Calculated properties

| crystal | symmetry | case | functional | remark | result | observed |
|---|---|---|---|---|---|---|
| Cd$_{2}$HgS$_{2}$Se | P3m1, trigonal | at 2 gigapascals | HSE06@PBE | - | calculated smallest direct gap 1.013 eV | - |
| LaScNb$_{2}$O$_{8}$ | I$\bar{4}$, tetragonal | +1.5% uniaxial deformation along [001] | MACE-MPA-0 (machine-learned potential) | - | energy relative to the unstrained cell 0.924 meV/atom; uniaxial stress, positive in tension 1.554 GPa | - |
| PtAgSn$_{2}$ | P$\bar{3}$m1, trigonal | - | optB86b-vdW | - | energy of formation -0.31 eV per atom | - |
| MnNi$_{2}$Zn | Pmmm, orthorhombic | - | r2SCAN+rVV10 | - | calculated band gap 0.00 eV | - |
| WFe$_{2}$B$_{3}$ | C2/m, monoclinic | - | DFT-PBE | - | density 10.07 g/cm³; mean distance to the nearest neighbour 1.991 Å; lattice constant a 7.952 Å; lattice constant b 3.053 Å; lattice constant c 8.911 Å; β of the conventional cell 90.51 ° | - |
| NaFeO2 | C2/m | - | DFT-PBE | doubtful: it includes the strain energy of another functional's geometry | energy of formation -1.39 eV per atom | Na2Fe2O4 (phase not stated): formation enthalpy -1330.5 kJ/mol (298 K) |
| Al$_{8}$BC$_{5}$ | R$\bar{3}$m, rhombohedral | - | PET-OMat-S (machine-learned potential) | - | energy of formation -0.09 eV per atom | - |
| Y$_{2}$ScGaAlN$_{5}$ | Cm, monoclinic | +1.5% uniaxial deformation along [100] | B3LYP | - | calculated band gap 2.51 eV | - |
| PbSnSeTe | R3m | at 1 GPa | DFT-PBEsol | - | change in volume -1.962 % | - |
| HfSiC$_{2}$ | P3m1, trigonal | (0001) plane strained biaxially by -1.5% | HSE06@PBE | - | calculated band gap 1.47 eV | - |
| Li8VO6 | R-3 | at 2.5 GPa | DFT-r2SCAN | - | volume 7.9 Å³ per atom | - |
| D023 MnPd$_{3}$ | - | without spin polarization | DFT-PBEsol | - | density of states within about 0.4 eV of the Fermi level 1.931 states/eV per atom; energy relative to the ferromagnetic start 1435 meV per Mn atom | - |